Computed values

## Mo atom dissolved interstitially in amorphous As2Se3, EF = (E_VBM + E_CBM)/2
r2SCAN+rVV10 on r2SCAN geometries results
remark: the same calculation in r2SCAN missed its lab check; a learned potential made the glass; no lower charge was tried; the guest binds to a flaw of the glass in some cells
preferred charge state: 0.00 e

## Ag on the Cu site at the (112)[1-10] symmetric tilt grain boundary of θ-CuAl2, GB solute coverage = 1.21 atoms nm⁻²
RPBE results
remark: not checked against measurements; may include another fault beside the boundary; a lower structure may exist
energy of segregation from the same kind of site in bulk CuAl2 to the most stable site (negative if bound): -0.37 eV

## amorphous InGaZnO_x (In/Ga/Zn molar ratio 2/1/2), O atom (neighbours Ga at 1.81 Å (which has 4 O), Ga at 1.83 Å (4 O), Zn at 1.93 Å (4 O); 2.66 Å from the defect) at interstitial H (charge -1; as H on metal; nearest metals In at 1.8 Å, In at 2.2 Å, Ga at 2.7 Å, Zn at 2.8 Å and Ga at 2.9 Å)
r²SCAN results
remark: such values missed their lab check; a learned potential made the glass; usually not the lowest form at this charge
¹⁷O QCC (C_Q): 5.14 MHz
electric field gradient asymmetry parameter: 0.08

## elementary step HCOOH* → HCOO* + H* on Rh(211) precovered with 1.7 cyclopentadienyl groups per nm², simulation cell of 1.78 nm² in the surface plane
optB88-vdW//rev-vdW-DF2 results
remark: not checked against measurements; the search may have missed a lower arrangement of the layer
surface reaction energy ΔE, each adsorbate in its own cell: -0.94 eV

## hafnium diboride (HfB2) (P6/mmm), Zn substitutional on Hf (Zn_{Hf}), chemical potentials bounded by the elemental phases or spontaneous vacancy formation, competing compounds not considered
PBEsol on r2SCAN geometries results
remark: not checked against measurements; may not be converged with the cell's size
defect formation energy of dissolved Zn, Hf-rich chemical potentials, bulk Zn reference: 4.73 eV
defect formation energy of dissolved Zn, B-rich chemical potentials, bulk Zn reference: 1.50 eV

## wurtzite AlN (P63mc), W on Al's site, charge +2, spin 1/2, about Cs symmetry, nucleus: Al with 4 N at 1.87 to 1.96 Å, 3.23 Å from the atom with the most spin
PBEsol on HSE06 geometries results
remark: the isotropic part lacks core polarization
²⁷Al isotropic hyperfine coupling constant: 29.4 MHz
axial part b of the aluminum-27 hyperfine interaction (A∥ = A_iso + 2b): 3.14 MHz

## Zn4SeS3 (P-43m), H substitutional on S (H_{S}), ordered phase of the alloy
r2SCAN with HSE06 band edges results
remark: the host's gap may be too narrow; this method missed its lab check
(1-/1+) level relative to the valence band maximum: 2.14 eV
(1-/1+) level's depth below the conduction band minimum: 0.89 eV

## Si–N bond cleavage by aqueous H2PO4⁻ in the silicon nitride cluster model Si(NH2)F2-NHSiH3, 3 added explicit waters, c(etchant) = 1 mol/L, along the associative path
ωB97M-V/SMD//B3LYP-D4 results
remark: this method missed its lab check
electronic energy of INT3 (adduct) relative to the separated reactants: -98.6 kJ mol⁻¹
electronic energy of TS4 relative to separated reactants, 2 H transfers: -89.9 kJ mol⁻¹
IM4 adduct electronic energy relative to the sum of the isolated reactant energies: -142.6 kJ mol⁻¹
electronic energy of TS5 (Si–N bond cleavage) relative to the separated reactants: -98.7 kJ mol⁻¹
electronic energy ΔE of the product complex referenced to the free reactants: -127.0 kJ mol⁻¹

## amorphous In-Ga-Zn oxide (In:Ga:Zn = 1:1:2), O atom (neighbours Ga at 1.86 Å (which has 4 O), Zn at 1.92 Å (4 O), In at 2.16 Å (6 O); 2.36 Å from the defect) at interstitial H (charge -1; as H on metal; nearest metals Zn at 1.6 Å, Ga at 1.8 Å, Zn at 2.9 Å, Ga at 3.0 Å and Ga at 3.3 Å)
LAK ΔSCF on r2SCAN geometries results
remark: not checked against measurements; a learned potential made the glass; usually not the lowest form at this charge; includes a lasting rearrangement of the glass; without the cell's charged background, about 0.2 eV higher per unit of positive charge
O 1s core-level binding energy shift relative to the O average in the defect-free film: -1.04 eV

## amorphous InGaZnO_x (In/Ga/Zn molar ratio 4/1/1), In atom (with a share of the trapped electrons; neighbours O at 2.06, 2.10, 2.15 and 2.35 Å; nearest metal In at 2.97 Å; 1.94 Å from the defect) at an O vacancy (charge 0; the missing O was bonded to 4 In; nearest metals In at 1.6 Å, In at 1.9 Å, In at 2.0 Å, In at 2.7 Å and In at 3.6 Å)
r2SCAN ΔSCF results
remark: not checked against measurements; a learned potential made the glass
In 3d core-level binding energy shift relative to the In average in the defect-free film: 0.23 eV

## zircon-type hafnium silicate, Ni substitutional on Hf (Ni_{Hf}), total magnetic moment 3 μB for q = -1 and 2 μB for q = -2
HSE06 results
remark: such values missed their lab check
Franck–Condon energy EFC in final charge state -1, from the ground-state geometry of initial charge state -2: 0.88 eV
Huang–Rhys factor S for relaxation in charge state -1 from the geometry of charge state -2: 20
ħΩ (charge -1, -1/-2 configuration coordinate): 33 meV
Franck–Condon energy EFC in final charge state -2, from the ground-state geometry of initial charge state -1: 1.03 eV
Huang–Rhys factor S for relaxation in charge state -2 from the geometry of charge state -1: 25
ħΩ (charge -2, -1/-2 configuration coordinate): 34 meV

## osmium monosilicide (OsSi) (Pm-3m), freestanding (111) thin film (t = 2.97 nm), 35 atomic layers, Si-terminated on both sides, T = 300 K, transport along [10-1]
PBEsol on rescaled r2SCAN geometries results
remark: not checked against measurements
ballistic-limit G/W (chemical potential shift Δμ = -0.2 eV): 17.3 G₀/nm
ballistic-limit G/W (chemical potential shift Δμ = -0.1 eV): 15.9 G₀/nm
ballistic-limit G/W (chemical potential shift Δμ = +0.1 eV): 14.3 G₀/nm
ballistic-limit G/W (chemical potential shift Δμ = +0.2 eV): 13.3 G₀/nm